Simulation summary

compound  system  theory  ground-state q$_{Bader}$(Rh) [e]  atoms-in-molecules (AIM) charge on Rh with the core vacancy present and its charge counted [e]  CLS_max − CLS_min for Rh 3d5/2 over like atoms (initial state) [eV]
clean Rh(111)  surface Rh atom (bonded to 9 Rh, and to C of the adsorbate; 0.2 Å above the adsorbate-free surface's top heavy atom; one of 2 alike) beside intact adsorbed aniline, at a coverage of 1.01/nm²  r2SCAN on r2SCAN+rVV10 geometries  0.03  -0.09  0.08